Computed values

Q: What does HSE give for Cu5PdTi2 in I4/mmm (remark: doubtful: the cell and its end members may not have kept one structure)?
A: The TiPd3–TiCu3 mixing energy (Pm-3m endmembers as reference) is -20.90 meV per atom.